Calculated properties

Crystal & Space group & System & Method & Result \\
\hline
MgZnHg$_4$Se$_4$Te$_2$ & Cm & at 8 GPa & r2SCAN & ρ 8.211 g/cm³; mean nearest-neighbor separation 2.494 Å; shortest Zn–X distance (X in the first shell) 2.374 Å; longest Zn bond length in the first coordination shell 2.553 Å; dilatation ΔV/V -16.82 % \\
Ba$_2$Sn$_3$PbO$_6$ & P1 & - & PBEsol & isotropic shear modulus μ (Hill approximation) 18.06 GPa; Hill Young's modulus E$_H$ 46.63 GPa; maximum phonon frequency at Γ (simulation cell) 578.4 cm-1; excess enthalpy over a mechanical mixture of C2/c BaSn$_2$O$_3$ and C2/c BaPb$_2$O$_3$ -3.790 meV atom⁻¹; Poisson's ratio (Voigt–Reuss–Hill average) 0.291; polycrystalline longitudinal sound velocity 3.121 km/s \\